formula; symmetry; case; theory; remark; result
CaAg4P2; Cmmm; -; DFT (LDA); doubtful: it includes the strain energy of another functional's geometry; formation energy per atom -0.33 eV atom⁻¹
InAgSTe; #9; -; DFT-HSE06; -; theoretical Eg^dir 1.155 eV
Au2TaMg; #123; -; DFT-PBEsol; -; "lowest optical phonon frequency at Γ (imaginary shown as negative) 77.57 1/cm; e-ph resistivity at 300 K (I ∥ ab) 11.92 μΩ·cm; ρc (phonon-limited, 300 K) 22.13 μΩ·cm; EPC constant λ 0.560; conduction-electron mean free path at 300 K 7.086 nm"
Al3ScN4; #156; biaxially strained by -0.5% in the (0001) plane; DFT-r2SCAN; -; strain perpendicular to the (0001) plane 0.362 %
TiLuSi; #129; cell parameters taken from LuTiGe; DFT-r2SCAN; -; "DOS near EF (about ±0.2 eV) 0.791 states/eV per atom; unscreened plasma energy averaged over polarisation directions 2.674 eV; ab-plane unscreened plasma frequency 2.964 eV; ħω_p,c 1.972 eV; direction-averaged ρλ 20.86 10⁻¹⁶ Ω m²; bulk resistivity × MFP, basal plane 17.10 10⁻¹⁶ Ω m²"
TiGaAl3O8; #8; -; DFT (LDA); doubtful; electron band mass 1.95 m_0
wurtzite magnesium selenide; -; biaxially strained by +0.75% in the (11-20) plane; BEEF-vdW; -; "elastic strain energy 0.658 meV atom⁻¹; avg. in-plane stress (+ = tension) 0.535 GPa"
Ir3SrB2; #191; -; PBEsol+SOC; -; DOS near EF (about ±0.2 eV) 0.172 states/eV per atom
ZnMgS2; #166; -; DFT (LDA); -; V/N 22.1 Å3/atom
Tl2SiSe3; #2; -; Hartree-Fock; -; theoretical Eg^dir 7.609 eV
Zr3TiSSe7; #156; biaxially strained by +1% in the (0001) plane; r2SCAN+D3(BJ); -; V/N 24.7 Å3/atom
Hg2Au3; #139; -; DFT-r2SCAN; doubtful; DOS near EF (about ±0.2 eV) 0.308 states/eV per atom
ScK2CsP2O8; #164; -; HSE12; -; theoretical band gap 6.82 eV
Hf2WNi; P4/mmm; on the lattice of Ti2WNi; DFT-r2SCAN; -; "nearest-neighbor distance averaged over all atoms 2.658 angstrom; avg. NN distance at the Hf site (14 neighbors) 2.850 angstrom"
KHI2; I4/mcm; -; DFT-r2SCAN; -; formation energy per atom -0.97 eV atom⁻¹
B2 InPd; -; biaxially strained by -2% in the (111) plane; DFT-r2SCAN; without LO-TO splitting; highest-frequency Γ mode without LO–TO splitting 160 1/cm
PtCuCaSi2; #119; biaxially strained by -1.2% in the (001) plane; DFT-r2SCAN; without LO-TO splitting; highest-frequency Γ mode without LO–TO splitting 401 1/cm
Pb3Nb2TiMg6; #12; -; DFT-PBEsol; -; "DOS near EF (about ±0.4 eV) 0.699 states/eV per atom; G_Hill 44.94 GPa; Hill Young's modulus EH 112.5 GPa; highest zone-center phonon frequency of the computed cell 294.7 1/cm; ΔH_mix relative to Mg2TiPb (P4/mmm) and Mg2NbPb (P4/mmm) -2.619 meV atom⁻¹; Poisson's ratio (Voigt–Reuss–Hill average) 0.252"
Al4GaSb5; #119; -; DFT-r2SCAN; -; hole conductivity effective mass (directional harmonic mean) 0.217 m_0
MnCd2I5Cl; #8; -; MVS; -; magnetic moment 0.56 μB per atom
In5AgS4Se4; #111; -; DFT-PBEsol; -; V/N 26.4 Å3/atom
Rb2PoCl6; #87; -; DFT-r2SCAN; -; electron band mass 0.75 m_0
SnAu4Ge3As4; #1; -; DFT-r2SCAN; -; "highest zone-center phonon frequency of the computed cell 255.4 1/cm; ΔH_mix relative to AuSnAs (C2) and AuGeAs (C2) 7.855 meV atom⁻¹"
Ca2SiTe4; #121; -; revM11; -; theoretical band gap 6.61 eV
RhZr2Mg; #99; under 6 GPa; HISS; -; theoretical band gap 0.00 eV
Li12SbAs3; #221; -; DFT-PBEsol; -; "longitudinal acoustic velocity (polycrystalline average) 5.225 km/s; vt (polycrystal) 3.291 km/s; elastic Debye temperature θD 439.1 K"
AlCl3; R-3; at 1.5 GPa; DD-RSH-CAM; -; theoretical band gap 8.74 eV
AgSnSb; F-43m; -; DFT (LDA); without LO-TO splitting; highest-frequency Γ mode without LO–TO splitting 115 1/cm
HfSr2S4; #55; -; PET-OMAD-S (machine-learned potential); without LO-TO splitting; highest-frequency Γ mode without LO–TO splitting 330 1/cm
B2NP; P-4m2; +0.8% biaxial strain in the (001) plane; GFN1-xTB (tight binding); -; V/N 9.0 Å3/atom
KInS; P21/m; +2% biaxial strain in the (001) plane; DFT-r2SCAN; -; "elastic strain energy 1.789 meV atom⁻¹; avg. in-plane stress (+ = tension) 0.462 GPa"
Ga2InP3; #156; biaxially strained by +0.8% in the (0001) plane; GLLB-SC; -; theoretical Eg^dir 1.752 eV